DFT results

When TiVTaS<sub>6</sub> (P3m1) is calculated with LDA, the near-Fermi-level density of states (DOS, window half-width ≈ 0.2 eV) is 0.491 states/eV per atom, the spin polarization P close to the Fermi level is 5.72 % and the largest atomic spin magnetic moment is 0.731 μ_B.